First-principles data

Formula & Space group & Case & Functional & Remark & Result \\
\hline
NaYTiO₄ & Pnma & - & r2SCAN & - & net magnetization 0.00 μ_B/atom \\
RbWO₄H & P2₁/c & - & a learned potential, harmonic, on a structure that the potential relaxed and DFT didn't & - & lowest Γ-point optical phonon frequency from a machine-learned potential (negative if imaginary) 32 cm^-1; highest zone-centre mode wavenumber from an ML force field neglecting LO/TO splitting 3499 cm^-1; lowest phonon frequency at cell-doubling wavevectors from a machine-learning potential (negative if imaginary) -52 cm^-1; largest imaginary phonon frequency from a machine-learning potential (given as negative, 0 if none) -52 cm^-1; phonon ω_max (MLIP) 3500 cm^-1 \\
Cs₃BiBr₆ & P2₁/c & - & r2SCAN+rVV10 & - & static εr 7.2 \\
Th₃Be₂Si₃H & P6̄2m & - & r2SCAN & - & formation energy per atom -0.64 eV per atom \\
TlIr2O4 & P2/m & - & vdW-DF3-opt2 & - & D_calc 10.00 g/cc; energy relative to competing phases 193 meV per atom; total density of states (TDOS) at EF 0.62 per eV per atom \\
CaNiCd₂ & Cmcm & - & r2SCAN, for the best-conducting or the mean polarisation & above a zero of ε1 at 2.98 eV that is too damped to count & lowest plasmon energy for the most conductive or the average polarisation 9.16 eV \\
half-Heusler LiMgSb & F-43m & - & r2SCAN & - & electron effective mass 0.31 m0 \\
CsIr2In9 & P6/mmm & - & phonons alone in r2SCAN, at 300 K & - & mean free path of conduction electrons at 300 K with the r2SCAN meta-GGA 19.5 nm \\
TaBeB & P6̄m2 & - & PBEsol & - & ρ(300 K) for 8 nm × 8 nm wire 71.9 μΩ-cm \\
Re2Sb4O13 & P-1 & - & HSE06 & - & computed lowest direct bandgap 3.72 eV \\
CdAlCl₄ & P1̄ & - & HSE06 & - & computed lowest direct bandgap 4.12 eV \\
Li₂BeSe₂ & Ibam & - & r2SCAN+rVV10 & - & D_calc 3.28 g/cc; energy relative to competing phases 86 meV per atom; atomization energy per atom 3.65 eV per atom \\
ScHf₂Sb & I4̄ & - & r2SCAN & - & current spin polarization P (majority minus minority) 0.0 %; min. plasma freq. over all directions 1.28 eV; max. eigenvalue of the ωp tensor 2.29 eV; resistivity × mean free path (ρλ) 33.2 10⁻¹⁶ Ω m²; minimum ρλ over the transport axes 18.9 10⁻¹⁶ Ω m²; ρ0λ along the worst transport axis 53.6 10⁻¹⁶ Ω m² \\
Ba2NF & I41/amd & - & DD-r2SCANH with spin-orbit coupling & - & computed band gap 1.34 eV \\
TaNb₂O₃ & P4/mmm & - & r2SCAN & - & net magnetization 0.00 μ_B/atom \\
K₃Cu₃As₂ & R3̄m & - & an independent-particle absorption spectrum (r2SCAN+rVV10, shifted to HSE06's gap) & - & birefringence value (Δn) at λ = 589 nm 0.760; refractive index n (λ = 589 nm) 3.33; computed energy of the absorption threshold above the fundamental gap 0.01 eV \\
Li₅BaCu₄ & P6mm & - & r2SCAN & - & volume per atom 20.5 Å^3/atom \\
NaMnP & P4/nmm & - & r2SCAN+rVV10 & - & formation energy per atom -0.70 eV per atom \\
NiCoO₂ & R3̄m & - & r2SCAN+U & - & D_calc 6.61 g/cc; energy relative to competing phases 2 meV per atom \\
CaHF & F4̄3m & - & r2SCAN & - & electronic contribution to the dielectric constant from r2SCAN 2.71 \\
PbBi₂Nb₂S₄ & R3̄m & - & r2SCAN+rVV10 & - & D_calc 7.61 g/cc; energy relative to competing phases 63 meV per atom; atomization energy per atom 4.64 eV per atom; total density of states (TDOS) at EF 0.38 per eV per atom \\
Hg3Sb2F12 & P-1 & - & r2SCAN+D4 & - & D_calc 6.16 g/cc; energy relative to competing phases 54 meV per atom \\
Na3TlF6 & R3 & gap: HSE06, wavelength: 589, thickness: 500 & r2SCAN with independent particles and HSE06's gap, at 589 nm & - & refractive index at 589 nm (for photon energies below the direct gap) 1.46; birefringence at 589 nm (if below the direct band gap) 0.007 \\
PaPtP & P6̄m2 & element: H & the filling of voids (a learned potential's choice of filling) & - & hydrogen uptake in atoms per formula unit 1 \\